According to r2SCAN, BiZrO4 in P2/c has an electronic permittivity by r2SCAN of 6.88.
According to r²SCAN+DMFT at 600 K with a fixed double counting, NdFe2Al in Pmma has a resistivity's change with a tenth of the assumed scattering rate of 17 %, a paramagnet's power factor at 600 K by DMFT of 0.7 μW/(cm K²) and a paramagnet's electronic thermal conductivity at 600 K by DMFT of 11.2 W/(m K).